Q: What does LC-ωPBE-D3(BJ)/SMD//B3LYP-D4 give for Si–Cl bond cleavage in SiCl3-Cl by HF in aqueous solution (plus 3 explicit H2O, etchant conc. 1 M, proceeding associatively) (remark: this method missed its lab check; the change with temperature is unreliable)?
A: The log10 of the Eyring rate per bond in s⁻¹ (80 °C, 1 mol/L of etchant) is 2.3.

Q: What does PBE0-D3(BJ)/SMD//B3LYP-D4 give for the aqueous cleavage of the P-O bond of PO(OH)2-OSi(OH)3 (a cluster model of phosphosilicate glass) by F⁻ (plus 3 explicit H2O, etchant conc. 1 M, proceeding associatively) (remark: this method missed its lab check; the change with temperature is unreliable)?
A: The log10 of the Eyring rate per bond in s⁻¹ (80 °C, 1 mol/L of etchant) is -4.6.

Q: What does LC-ωPBE-D3(BJ)/SMD//B3LYP-D4 give for the aqueous cleavage of the Si-O bond of Si(OH)3-OSi(OH)3 (a cluster model of SiO2) by OH⁻ (4 further explicit waters, etchant at 1 mol/L, associative path) (remark: this method missed its lab check; the change with temperature is unreliable)?
A: The log10 of the Eyring rate per bond in s⁻¹ (80 °C, 1 mol/L of etchant) is 2.9.

Q: What does ωB97M-V/C-PCM//B3LYP-D4 give for the aqueous cleavage of the Si-N bond of Si(NHSiH3)2F-NHSiH3 (a cluster model of silicon nitride) by F⁻ with NH4⁺ (3 further explicit waters, etchant at 1 mol/L, its parts already together, associative path) (remark: this method missed its lab check; the change with temperature is unreliable; ωB97M-V's Si-N barriers are far below those from measured etch rates)?
A: The log10 of the Eyring rate per bond in s⁻¹ (80 °C, 1 mol/L of preassociated etchant) is 4.0.